## CaHAsO₄·2H₂O [No. 9]
r2SCAN+rVV10, an upper bound results
barrier height ΔE for switching the polarization from +P to −P: 77.1 meV/atom

## Li₂PbMnF₆ [No. 146]
r2SCAN+U results
barrier height ΔE for switching the polarization from +P to −P: 47.5 meV/atom

## LiSb3O7 [Pc]
r2SCAN+rVV10, an upper bound results
barrier height ΔE for switching the polarization from +P to −P: 4.0 meV/atom